Calculated properties

Na6TlSb4 (space group C2/c) | HSE | computed VBM–CBM gap: 0.0 eV
trizinc diborate (space group C2/c) | r²SCAN | computed VBM–CBM gap: 3.4 eV
AgAuTe (space group C2/m) | HSE | computed VBM–CBM gap: 0.0 eV
Nb6PtCu (space group Pm-3) | r²SCAN | computed VBM–CBM gap: 0.0 eV
LiTl3Pa2Te6 (space group C2/m) | HSE | computed VBM–CBM gap: 1.5 eV
MoF4 (space group P1) | r²SCAN+U+rVV10 | computed VBM–CBM gap: 2.6 eV
CaMg2AsN (space group P4/mmm) | HSE | computed VBM–CBM gap: 0.6 eV
YHfF7 (space group P2_1) | r²SCAN | computed VBM–CBM gap: 7.6 eV
BaV2SiO8 (space group C2/m) | HSE | computed VBM–CBM gap: 4.6 eV
CaAu2Sn3 (space group C2/m) | HSE | computed VBM–CBM gap: 0.0 eV
CsTmO2 (space group R-3m) | HSE (remark: 4f levels left out) | computed VBM–CBM gap: 3.9 eV
C7H6N2S (space group P2_1/m) | HSE | computed VBM–CBM gap: 4.2 eV